First-principles data

GGA-PBEsol predicts that the (101) surface of Ta5Fe (P4/mmm) (12.1 Å film) has an E_vac − E_F of 3.80 eV.

r2SCAN+SOC predicts that the (100) surface of TiMo2Ga2 (P4/mbm) (6.7 Å film) has an E_vac − E_F of 4.28 eV.

GGA-PBEsol predicts that the (100) surface of Nb8Co (I4/mmm) (4.8 Å film) has an E_vac − E_F of 3.84 eV.

GGA-PBEsol gives the tetragonal HfNiAs₂(100) surface (P4/nmm) (film 9.5 angstroms in thickness) an E_vac − E_F of 4.49 eV.

r²SCAN predicts that the (111) surface of L12 Ni3Ge (Pm-3m) (8.1 Å film) has an E_vac − E_F of 4.91 eV.

r2SCAN+SOC predicts that the monoclinic SnPd₅(100) surface (C2/m) (film 16.5 angstroms in thickness) has an E_vac − E_F of 4.55 eV.

GGA-PBEsol predicts that the tetragonal IrCuLaGe₂(100) surface (I4̄m2) (film 4.2 angstroms in thickness) has an E_vac − E_F of 3.85 eV.

GGA-PBEsol gives the tetragonal Mo₄Zr(100) surface (I4/m) (film 14.3 angstroms in thickness) an E_vac − E_F of 4.33 eV.

AM05 predicts that the orthorhombic BiNb₅(100) surface (Cmmm) (film 9.2 angstroms in thickness) has an E_vac − E_F of 3.99 eV.

vdW-DF3-opt2 gives the orthorhombic Al₅Zn₂Sr(010) surface (Immm) (film 14.6 angstroms in thickness) an E_vac − E_F of 4.12 eV.

optPBE-vdW gives the rhombohedral Sn₂Pd₃Mg₂(112̄0) surface (R3m) (film 6.7 angstroms in thickness) an E_vac − E_F of 4.42 eV.

WC gives the tetragonal Cu₃Pt(100) surface (I4/mmm) (film 7.4 angstroms in thickness) an E_vac − E_F of 4.83 eV.

WC gives a slab model of the (110) surface of GaZnSc₂ (~9 Å thick) an E_vac − E_F of 3.85 eV.

GGA-PBEsol predicts that the monoclinic Ni₈PtCo₂(001) surface (C2/m) (film 5.4 angstroms in thickness) has an E_vac − E_F of 4.44 eV.

GGA-PBEsol predicts that a slab model of the (001) surface of PdPtMg₃ (thickness ≈ 9 Å, indexed as {110} in the underlying tetragonal cell, Ag substituted for the outermost Mg) has an E_vac − E_F of 4.75 eV.

HSE predicts that scandium replacing tungsten (ScW) in a sheet of Mo₂WS₆ (1-in-4 replacement) has an E_vac − E_F of 6.13 eV.

r²SCAN gives the tetragonal NiPd₂Co₂(110) surface (I4mm) (film 3.7 angstroms in thickness) an E_vac − E_F of 4.77 eV.

r2SCAN+SOC predicts that the monoclinic ZnCaBa(010) surface (C2/m) (film 8.8 angstroms in thickness) has an E_vac − E_F of 2.47 eV.

HSE predicts that the (100) surface of Ti3TaW4 (Cmm2) (4.7 Å film) has an E_vac − E_F of 3.61 eV.

GGA-PBEsol predicts that a (110) film of NbCu2 (about 10 Å thick ({100} on the underlying cubic axes), with Ag for the outermost Cu) has an E_vac − E_F of 4.67 eV.

DFT-LDA gives a slab model of the (110) surface of FeSi₂ (~8 Å thick) an E_vac − E_F of 4.85 eV.

GGA-PBEsol predicts that the tetragonal Zn₂AuPt₃(110) surface (P4/mmm) (film 10.1 angstroms in thickness) has an E_vac − E_F of 5.11 eV.

HISS gives the monoclinic Pt₄Rh₃Ru₂(100) surface (C2/m) (film 10.9 angstroms in thickness) an E_vac − E_F of 5.16 eV.

GGA-PBEsol gives the (100) surface of SrNiSiN (P4/nmm) (5.6 Å film) an E_vac − E_F of 3.31 eV.

MS-B86bl gives the tetragonal AlGa₂Zr(100) surface (I4̄m2) (film 3.9 angstroms in thickness) an E_vac − E_F of 4.08 eV.

WC gives the (100) surface of Mg4RhCu (I422) (12.6 Å film) an E_vac − E_F of 3.00 eV.

HSE predicts that a slab model of the (112̄0) surface of Cu₂RhBa (slab thickness of about 8 Å, indexed in the ordered cell, Cu atoms nearest the surface replaced with Pd) has an E_vac − E_F of 3.43 eV.

HSE06+D3(BJ) predicts that an atomically thin sheet of trigonal Nb₂CSSe (P3m1) (2 monolayers) (remark: doubtful) has an E_vac − E_F of 5.10 eV.

rVV10 gives an atomically thin sheet of monoclinic WNb₂S₅Se (Cm) (layer number N = 1) (remark: doubtful) an E_vac − E_F of 6.07 eV.

r²SCAN gives the monoclinic Pt₂MgSi₂(010) surface (C2/m) (film 10.3 angstroms in thickness) an E_vac − E_F of 4.35 eV.

GGA-PBEsol gives the orthorhombic CuIr₂Sc₃(100) surface (Cmmm) (film 4.6 angstroms in thickness) an E_vac − E_F of 3.42 eV.

HSE gives the trigonal Ni₂Pt₂CoSi₄(112̄0) surface (P3m1) (film 7.8 angstroms in thickness) an E_vac − E_F of 4.92 eV.